zircon-type ZrSiO₄, Nᵢ by DD-RSH-CAM (remark: a lower state may be missing; the guest may have taken a host atom's site; this method missed its lab check) => transition level ε(−/3−) measured from the VBM 5.57 eV, transition level ε(−/3−) measured down from the CBM 2.43 eV
magnesium oxide, nearest-neighbor Ti_Mg–B_Mg pair, charge -1, spin 1, about Cs symmetry, nucleus: O with 4 Mg at 1.89 to 2.09 Å and 1 Ti at 2.08 Å, 2.08 Å from the atom with the most spin by HSE06 => net p-electron spin within the atom's projector augmented-wave sphere -0.016 electrons
metathesis reaction RhCl(CO)₂ + BBr₃ → RhBr(CO)₂ + BBr₂Cl in the gas phase by CCSD(T)//ωB97X-D3(BJ) (remark: not checked against measurements) => enthalpy change from reactants to products at 298 K -28.7 kJ mol⁻¹
non-crystalline In–Ga–Zn oxide with [In]:[Ga]:[Zn] = 10:1:1, O atom (bonded to 4 In; 3.49 Å from the defect) at interstitial H (charge +1; as a hydroxyl; nearest metals Zn at 2.5 Å, In at 2.8 Å, In at 2.9 Å, In at 3.0 Å and In at 3.0 Å) by r2SCAN (remark: such values missed their lab check; a learned potential made the glass; the structure isn't a minimum in HSE06; includes a lasting rearrangement of the glass) => electric quadrupole coupling constant C_Q of the O-17 nucleus -3.07 MHz, electric field gradient asymmetry parameter 0.15